DFT results

YSc5N6 [C2/m], at 300 K by r²SCAN -> lattice thermal conductivity along the a axis 14 W m⁻¹ K⁻¹, phonon thermal conductivity along b 14 W m⁻¹ K⁻¹, lattice thermal conductivity along the c axis 15 W m⁻¹ K⁻¹
Sc2Rh5AlB2 [P4/mbm] by r²SCAN + spin-orbit coupling (remark: The undoped crystal's own electrons and holes change the coefficient by 10 μV/K or more up to 10²¹ per cm³ at 300 K, up to 10²¹ at 600 K and up to 10²¹ at 900 K, and the second set's often at heavier doping and lower temperature too. Those values hang on the overlap, and on giving electrons and holes the same relaxation time. r2SCAN can close a real gap. HSE06 gives these bands no gap) -> intrinsic carrier concentration ni at room temperature 1.3e+21 per cm³, intrinsic carrier concentration ni at T = 600 K 1.4e+21 per cm³, intrinsic carrier concentration ni at T = 900 K 1.5e+21 per cm³
MnNbF6 [P-1] by r²SCAN+U and HSE06 -> wavenumber of the most intense infrared band 521 cm-1, IIR of the strongest band 807 km/mol, IR intensity summed over all modes 2976 km/mol, highest LO frequency of the IR-active modes 664 cm-1
half-Heusler MnPtSn [F-43m] by PBEsol -> current-weighted electron mean free path at room temperature 15 nm, conductivity spin polarization (σ_maj − σ_min)/(σ_maj + σ_min) 75 %